Au2V3 in I4/mmm, Va(V)⁰ defect (8-fold site), 25-atom supercell, Au-rich conditions | DFT-PBEsol | formation energy E_f 2.43 eV
Al5Ir4Pt in P4/mmm | DFT-PBEsol | volume per atom 13.6 Å3/atom
Cs2LiBi in Cmcm, neutral Li interstitial, 32-atom cell | DFT-PBEsol | calculated largest E_g near the Fermi energy 0.517 eV | calculated ε(lowest unoccupied) − ε(highest occupied) 0.000 eV
Hf2S8SnTi in P2/m | HSEsol | calculated band-gap energy 1.03 eV
(010)-oriented Al2In3NP4 surface in Cm, film 3.9 angstroms in thickness | HSE12+SOC | calculated smallest valence-to-conduction band gap at the same k-point 3.258 eV
BaLa4FeCu4O13 in P4/m, neutral O vacancy (next to 1 Cu and 1 Fe), 46-atom cell | DFT (r2SCAN) (remark: doubtful) | total spin magnetic moment of the cell 10.13 Bohr magnetons
Ag2TlAsS4 in I222 | hybrid DFT (HSE06) (remark: doubtful) | volume per atom 24.4 Å3/atom
(001)-oriented Ca6SnZn5 surface in Immm, film 7.7 angstroms in thickness | hybrid DFT (HSE06) | electronic density of states near the Fermi level (within about 0.2 eV) 0.682 states/eV per atom
GeHfO8Sn2 in P-4m2 | MS2 | calculated largest E_g near the Fermi energy 2.011 eV | calculated ε(lowest unoccupied) − ε(highest occupied) 2.011 eV
Ba2IrO6Sc in Fm-3m, Br(O) defect, substituted fraction x = 1/18 | hybrid DFT (HSE06) | total spin magnetic moment of the cell 5 Bohr magnetons | maximum local spin moment 1.173 Bohr magnetons
Mg3Ag2Ga9 in C2/m, Pb substituting for Ag, 1 in 4 | r2SCAN+SOC (remark: doubtful: it includes the strain energy of another functional's geometry) | ΔE_sub 1.53 eV
Ca2NiRh3 in R-3m, C(i)⁰ defect, supercell size: 24 atoms | HSE12 | electronic density of states near the Fermi level (within about 0.4 eV) 0.358 states/eV per atom
C2N2Nb3Ta in P-6m2 | r2SCAN+SOC (remark: doubtful: it includes the strain energy of another functional's geometry) | ΔH_f -0.97 eV atom⁻¹
(101)-oriented Ag5Au surface in P4/mmm, film 11.2 angstroms in thickness | DFT-PBEsol | surface formation energy 1.18 J/m^2
orthorhombic tungsten trioxide in Pbcn, Ru(W) defect, substituted fraction x = 1/8 | DFT (r2SCAN) (remark: doubtful) | ΔE_sub 6.74 eV
GeO16SiSn12 in P3m1, Va(O)⁰ defect (site 6 of 8), 30-site supercell, all Δμ = 0 relative to the elemental phases | MACE-MPA-0 (machine-learned potential) | formation energy E_f 3.91 eV
La9ScSn2 in P4/mmm, H(i)⁰ defect, supercell size: 24 atoms | DFT-PBEsol | greatest distance moved by any host atom 0.073 angstrom
Sc2Te3 in C2/m, (010) surface, 12.2 Å film | r2SCAN+SOC (remark: doubtful: it includes the strain energy of another functional's geometry) | surface formation energy 0.35 J/m^2
Co2Ir2Ru, (0001)-oriented film, slab thickness of about 10 Å, indexed in the ordered cell, Ir atoms nearest the surface replaced with Rh | PBEsol+SOC | calculated band-gap energy 0.00 eV
Fe2Ir2O7 in Fd-3m | PET-OMat-S (machine-learned potential) (remark: not the ground state) | VRH Poisson's ratio 0.306 | polycrystalline P-wave velocity 5.968 km/s | aggregate shear-wave velocity V_S 3.154 km/s | θ_D from elastic constants 476.0 K
ZrMo3S7Te in P3m1, neutral S vacancy (site 6 of 7), 36-atom cell | HSE06+D3(BJ) | electronic density of states near the Fermi level (within about 0.4 eV) 0.172 states/eV per atom
Cd6CuInO8 in P-42m | DFT (r2SCAN) | a-axis length 5.172 angstrom | unit-cell edge length c 9.299 angstrom
ZrSe3 (zirconium triselenide) in P21/m, Ge(Se) defect (site 2 of 3), substituted fraction x = 1/24 | DFT (r2SCAN) | calculated ε(lowest unoccupied) − ε(highest occupied) 0.000 eV
Ir3Zn2 in R-3m, (10-11) surface, 7.1 Å film | DFT-PBEsol | electronic density of states near the Fermi level (within about 0.2 eV) 0.935 states/eV per atom
(100)-oriented Co2Ga2Sr surface in I4/mmm, film 8.3 angstroms in thickness | hybrid DFT (HSE06) | E_vac − E_F 3.57 eV
Ag3LaPt2 in P6/mmm, Ag(Pt)⁰ defect, 36-site supercell, all Δμ = 0 relative to the elemental phases | optB86b-vdW (remark: doubtful: it includes the strain energy of another functional's geometry) | formation energy E_f 0.51 eV
(10-10)-oriented CaPbZn surface in P63mc, film 12.2 angstroms in thickness | DFT (r2SCAN) | mean nearest-neighbor separation 2.895 angstrom | separation of the film's two opposite outermost atomic planes 11.33 angstrom | shortest interatomic distance d_min 2.747 angstrom
CaCuSn in Pnma | DFT-PBEsol | electronic density of states near the Fermi level (within about 0.4 eV) 0.419 states/eV per atom
ScZn2 in P63/mmc | r2SCAN+rVV10 | volume per atom 16.3 Å3/atom
Pd2P in P31m, Zn substituting for Pd (11-fold site), 1 in 18 | DFT (LDA) (remark: doubtful: it includes the strain energy of another functional's geometry) | ΔE_sub 0.92 eV
SrTiF6 in R-3m | DFT (r2SCAN) | ΔH_f -3.93 eV atom⁻¹
CoSeBr in Pmmn, neutral Se vacancy, 24-atom cell | r2SCAN+rVV10 | mean outward relaxation of the nearest neighbours around the defect 0.138 angstrom | greatest distance moved by any host atom 0.240 angstrom